Computed values

NiPt$_3$Ag$_2$ (P$\bar{3}$m1, trigonal)
functional: r²SCAN
colour CIELAB (L*): 83
colour CIELAB (a*): 2
colour CIELAB (b*): 7
colour CIELAB (C*): 8

Cs4Pm3YS8 (R-3m)
functional: r²SCAN+rVV10
energy above hull: 5 meV/atom
density: 4.55 g/cm³

LuRuB$_2$ (Pnma, orthorhombic)
functional: r²SCAN
field gradient Vzz (Lu): 8.06 ×10²¹ V/m²
field gradient's asymmetry (Lu): 0.43
quadrupole coupling size (Lu): 680 MHz
highest NQR line (Lu): 143 MHz
field gradient Vzz (Ru): 5.85 ×10²¹ V/m²
field gradient's asymmetry (Ru): 0.87

SrBi$_2$HfO$_6$ (R3, rhombohedral)
functional: r²SCAN
formation energy: -2.37 eV/atom

Ta$_6$PtSn (Pm$\bar{3}$, cubic)
functional: r²SCAN
electrons per atom (filled shells, Ta 5d): 4.1
band centre from the Fermi level (filled shells, Ta 5d): -2.32 eV
electrons per atom (filled shells, Pt 5d): 8.7
band centre from the Fermi level (filled shells, Pt 5d): -4.41 eV
electrons per atom (filled shells, Sn 5s): 1.2
band centre from the Fermi level (filled shells, Sn 5s): -9.04 eV

CuNi$_2$Te$_4$ (Fd$\bar{3}$m, cubic)
functional: r²SCAN
field gradient Vzz (Cu): 0.00 ×10²¹ V/m²
field gradient Vzz (Ni): -1.78 ×10²¹ V/m²
field gradient's asymmetry (Ni): 0.00
quadrupole coupling size (Ni): 6.99 MHz
highest NQR line (Ni): 3.49 MHz

CaNb$_2$S$_4$ (Pbcm, orthorhombic)
functional: r²SCAN
shear modulus: 46.9 GPa
Young's modulus: 119 GPa
Poisson ratio: 0.27
density: 4.19 g/cm³
hydrostatic bulk modulus: 86.4 GPa
universal anisotropy index: 0.69

Sc$_4$AuIn$_3$ (P4/mmm, tetragonal)
functional: r²SCAN
colour CIELAB (L*): 75
colour CIELAB (a*): -1
colour CIELAB (b*): -1
colour CIELAB (C*): 1

Ca$_2$VO$_3$(AsO$_4$) (Cm, monoclinic)
functional: r²SCAN
quadrupole coupling size (V): 5.90 MHz
highest NQR line (V): 1.25 MHz
field gradient Vzz (As): 12.5 ×10²¹ V/m²
field gradient's asymmetry (As): 0.09
quadrupole coupling size (As): 93.9 MHz
highest NQR line (As): 47.0 MHz

ScFe$_4$Ge$_6$ (Fmm2, orthorhombic)
functional: r²SCAN
plasma frequency: 0.65 eV
rms Fermi velocity: 1.48 ×10⁵ m/s
resistivity times mean free path: 184 ×10⁻¹⁶ Ω m²
lowest plasma frequency: 0.40 eV
highest plasma frequency: 0.90 eV
resistivity times mean free path along best axis: 101 ×10⁻¹⁶ Ω m²

MnGaB (Cmmm, orthorhombic)
functional: r²SCAN
mean Bader charge (Mn): 0.62 e
mean Bader charge (Ga): 0.04 e
mean Bader charge (B): -0.66 e

EuSnSi$_3$O$_9$ (P$\bar{6}$c2, hexagonal), Sn-119 Moessbauer spectrometry
functional: r²SCAN
isomer shift against CaSnO3 or SnO2 (Sn): -0.13 mm/s
quadrupole splitting (Sn): 0.00 mm/s
field gradient Vzz (Sn): -0.031 ×10²¹ V/m²
field gradient's asymmetry (Sn): 0.00

V6MoRh5 (P2/m)
functional: r²SCAN
formation energy: -0.32 eV/atom

GeAsTe$_2$ (Pmmm, orthorhombic)
functional: r²SCAN+rVV10
nearest neighbours (As–Te): 2.94 Å
nearest neighbours (Ge–Te): 2.94 Å

Cs$_2$KVF$_6$ (R$\bar{3}$m, rhombohedral)
functional: r²SCAN+U
nearest neighbours (V–F): 1.95 Å
nearest neighbours (K–F): 2.57 Å
nearest neighbours (Cs–F): 3.21 Å

Sc2AgAl3 (P-6m2)
functional: r²SCAN
permittivity at 633 nm (ε1): -4.3
permittivity at 633 nm (ε2): 17